## cubic CmPt<sub>2</sub> (space group Fd-3m, no. 227), at a pressure of 6 GPa
PBEsol results
remark: doubtful
spin polarization around the Fermi energy: -9.26 %

## hexagonal MoReS<sub>4</sub> (space group P-6m2, no. 187)
vdW-DF-cx results
spin polarization around the Fermi energy: 10.86 %
highest spin moment of any atom: 0.280 μB